{"formula": "H–Si(110) (every top-layer Si singly H-terminated)", "case": "reaction Si-H* + SiMe3(NMe2) → Si-NMe2* + SiHMe3 (SiMe3(NMe2) = (dimethylamino)trimethylsilane), supercell area of 1.25 nm²", "xc": "optB88-vdW//r2SCAN+rVV10", "remark": "r2SCAN+rVV10 missed its lab check on barriers", "energy barrier with respect to the adsorbed state [eV]": 2.28, "transition-state energy relative to the separated reactants [eV]": 1.67}
{"formula": "amorphous In-Ga-Zn oxide (In:Ga:Zn = 2:2:1)", "case": "O atom (bonded to 3 In and 1 Ga; 2.76 Å from the defect) at interstitial H (charge +1; as a hydroxyl; nearest metals Ga at 2.4 Å, Ga at 2.4 Å, In at 2.9 Å, In at 3.1 Å and Ga at 3.1 Å)", "xc": "HSE06 on r2SCAN geometries", "remark": "such values missed their lab check; a learned potential made the glass", "¹⁷O quadrupole coupling C_Q (eQV_zz/h) [MHz]": 2.94}
{"formula": "dissociative electron attachment to gas-phase Ta(OH)4 forming OH⁻ and Ta(OH)3", "xc": "r2SCAN-D4//ωB97X-D3(BJ)", "remark": "not checked against measurements", "thermodynamic energy threshold E_thr at 0 K [eV]": 3.03}
{"formula": "Si(001) with an overlayer of SiO2 (model 3)", "case": "O atom (bonded to 2 Si at 1.62 to 1.64 Å with an angle of 132°; 5.3 Å from the defect's centre; 1.6 Å into the amorphous SiO2 from the interface) at a regular Si-Si bond with added F (charge 0; spin moment 1 μB; 0.5 Å into the Si from the interface) in a stack", "xc": "r2SCAN ΔSCF on HSE06 geometries", "remark": "atoms' shifts narrowly missed their lab check; one small model of the interface; the mean of any spin-split line; the passivant doesn't stay bonded at the defect; the named bond stays whole, and another breaks", "ΔE_B(O 1s) referenced to the average line position inside the a-SiO2 layer without the defect [eV]": -0.87}
{"formula": "iridium monosilicide", "sg": "Pnma", "case": "Ir-rich by 0.2 at.%", "xc": "PBEsol + transition-state theory with r2SCAN vibrations", "remark": "the same calculation in r2SCAN missed its lab check on diffusion in compounds; the perfect crystal would probably distort at 0 K; a lower path may exist; the crystal distorts easily, so it may depend on the cell; may not be converged with the cell's size", "local Arrhenius slope −k_B ∂ln D/∂(1/T) at 300 °C for net-transport, non-tracer D of Si along c [eV]": 2.25, "log₁₀(D_c / cm² s⁻¹) for net Si transport at 100 °C (non-tracer)": -35.8, "log₁₀(D_c / cm² s⁻¹) for net Si transport at 300 °C (non-tracer)": -25.1, "log₁₀(D_c / cm² s⁻¹) for net Si transport at 400 °C (non-tracer)": -22.2}
{"formula": "amorphous SiO2 with 4.1 OH per nm²", "case": "band of the umbrella of CH3 bonded to C (2 modes per cell) at the reacting site after the step O-H* + O-Hf(NEtMe)3* → (O)2Hf(NEtMe)2* + HNEtMe (earlier: Hf(NEtMe)4 binds at O-H and loses NEtMe as HNEtMe), 1.5 nm² cell", "xc": "rev-vdW-DF2", "remark": "not checked against measurements; one small patch, and a learned potential made the glass; the product may have lower forms", "infrared intensity per cell for polarization perpendicular to the surface [km/mol]": 3.7}
{"formula": "amorphous indium zinc oxide with an atomic In:Zn ratio of 2:1", "case": "O atom (bonded to 3 In and 1 Zn; 3.86 Å from the defect) at an O vacancy holding one H (charge -1; as H on metal; the missing O was bonded to 3 In and 1 Zn; nearest metals Zn at 1.8 Å, In at 1.8 Å, In at 2.2 Å, Zn at 2.9 Å and In at 3.2 Å)", "xc": "r2SCAN meta-GGA", "remark": "such values missed their lab check; a learned potential made the glass; it may ionize in a larger cell; metals trap two of the electrons, and in HSE06 such forms are almost never as stable as charge +1", "¹⁷O quadrupole coupling C_Q (eQV_zz/h) [MHz]": -1.16, "quadrupolar asymmetry": 0.44}
{"formula": "single Ru adatom at an A step (with a square microfacet), with Mg in every third site of its edge, of Ru(0001)", "xc": "RPBE", "remark": "the same calculation in r2SCAN+rVV10 missed its lab check on barriers; the adatom is metastable, as it's lower once it enters or rearranges the surface; the added element's arrangement is assumed", "E_d on the upper terrace (hop mechanism) [eV]": 0.849, "E_d for hopping along the lower side of the step edge [eV]": 1.511, "barrier for adatom descent by rolling over the step edge, from the upper-edge site [eV]": 0.840, "ES barrier for descent by hopping, E_saddle(step) − E_saddle(terrace) [eV]": 0.298, "activation energy for step descent via the exchange mechanism, starting at the upper edge [eV]": 0.521, "step-edge (Ehrlich–Schwoebel) barrier for interlayer exchange, descent saddle minus terrace saddle [eV]": -0.021}
{"formula": "thermal ALD of RhSi on silicon-terminated RhSi(011) (MnP structure type, b < a < c) with Rh(CH2CHCH2)3 as the precursor followed by SiH3Cl as the co-reactant", "case": "doses: 10 Pa for 2 s then 100 Pa for 10 s, with 5 s purges", "xc": "a mean-field microkinetic model on optB88-vdW//rev-vdW-DF2 (worse than guessing on published processes)", "remark": "this model missed its lab check; growth from the precursor alone may be false; the precursor already loosens a ligand as it lands; the model has no sink for the precursor's carbon, so any that stays limits growth; some by-products' volatility is assumed; self-limited growth", "net Rh loading per cycle at T = 100 °C [atoms/nm²]": 2.5, "net Si loading per cycle at T = 100 °C [atoms/nm²]": 2.6, "net Rh loading per cycle at T = 200 °C [atoms/nm²]": 3.8, "net Si loading per cycle at T = 200 °C [atoms/nm²]": 5.1, "net Rh loading per cycle at T = 300 °C [atoms/nm²]": 3.7, "net Si loading per cycle at T = 300 °C [atoms/nm²]": 5.0}
{"formula": "B adatom on Ir(111)", "xc": "DFT (PBEsol)", "remark": "the same calculation in r2SCAN+rVV10 missed its lab check on barriers", "lowest hopping diffusion barrier [eV]": 0.609}
{"formula": "restructured bare (001) surface of monoclinic HfO2 following uptake of 0.9 HF per nm²", "case": "reaction HF(g) → HF(surface, split or whole), cell area 1.05 nm²", "xc": "RPA@PBEsol//r2SCAN+rVV10", "remark": "not checked against measurements", "mean energy change of the reaction on going from zero to this coverage [eV]": -2.66}
{"formula": "amorphous Al2O3 with 7.2 OH per 100 Å² of surface", "case": "inhibitor layer of (dimethylamino)trimethylsilane (bound by SiMe3(NMe2) + H* → SiC3H9* + C2H7N), supercell area of 1.11 nm²", "xc": "rev-vdW-DF2//r2SCAN+rVV10", "remark": "r2SCAN+rVV10 missed its lab check on layers' densities and losses; one patch of a glass that a learned potential made; the slab has a lower form", "mean reaction energy of the molecules added between 0 and 0.9 per nm² [eV]": -0.98, "mean reaction energy of the molecules added between 0.9 and 1.8 per nm² [eV]": -1.01, "mean reaction energy of the molecules added between 1.8 and 2.7 per nm² [eV]": -0.85, "mean reaction energy of the molecules added between 2.7 and 3.6 per nm² [eV]": -0.15}
{"formula": "otherwise H-terminated Ge(001)-(2×1) with one B atom as the dimer partner of the first atom", "case": "reaction Cl* + H* → HCl(g) (recombinative desorption) at neighbouring atoms of two dimers in one row (Ge-Cl and Ge-H), no hydrogen adsorbed on boron, 2.56 nm^2 supercell", "xc": "r2SCAN+rVV10", "ΔE_ZPE of the reaction, with the products at infinite separation [eV]": -0.06}
{"formula": "amorphous Si3N4 with 4.3 F and 4.3 NH per nm²", "case": "tetrakis(dimethylamido)hafnium adsorbed, 1.16 nm² cell", "xc": "optB88-vdW//r2SCAN+rVV10", "remark": "not checked against measurements; one patch of a glass that a learned potential made; the slab has a lower form", "adsorption energy for molecular (undissociated) adsorption, negative if favourable [eV]": -1.49}
{"formula": "MgAl2O4 spinel", "sg": "Fd-3m", "case": "Ba on Mg's site", "xc": "HSE06 hybrid DFT", "lowest stable defect charge state [e]": 0.00}
{"formula": "HZO", "sg": "P-1", "case": "interstitial iron atom, ordered alloy, under the most favorable growth conditions for the defect, Δμ_Fe = 0 eV relative to the elemental phase", "xc": "r2SCAN with HSE06 band edges", "remark": "a lower state may be missing; not checked against measurements", "formation energy (charge +3, Fermi level at VBM) [eV]": -5.66, "formation energy (charge +2, Fermi level at VBM) [eV]": -3.55, "formation energy (charge +1, Fermi level at VBM) [eV]": -0.36, "formation energy (charge 0, Fermi level at VBM) [eV]": 3.83, "formation energy (charge -1, Fermi level at VBM) [eV]": 8.36, "formation energy (charge -2, Fermi level at VBM) [eV]": 13.54}